crystal & case & theory & C$_{Q}$(⁶⁹Ga) [MHz] & Voronoi atomic spin population ρ [electrons] \\
\hline
wurtzite gallium nitride & defect pair of a substitutional Sc impurity at the Ga site and a substitutional Li impurity at the Ga site, charge 0, spin 1, about Cs symmetry, nucleus: Ga with 4 N at 1.89 to 1.97 Å, 3.29 Å from the atom with the most spin, mean of 2 alike & PBEsol on HSE06 geometries & -13.3 & 0.000 \\